Simulation summary

Calculations on an O atom (bonded to 1 In, 1 Ga and 1 Zn; 3.69 Å from the defect) at an O vacancy holding two H (charge +2; as one H on metal and a hydroxyl; the missing O was bonded to 3 In and 1 Zn; nearest metals Zn at 1.7 Å, In at 2.2 Å, In at 2.3 Å, In at 2.5 Å and Zn at 3.0 Å) in a-InGaZnO4 with HSE06 on r2SCAN geometries (remark: such values missed their lab check; a learned potential made the glass) yield a quadrupole coupling C_Q of ¹⁷O of 5.84 MHz.